Calculated properties

InNbO<sub>3</sub> (space group R-3) / r2SCAN+rVV10 (remark: without LO-TO splitting) / top zone-centre optical mode: 755 cm^-1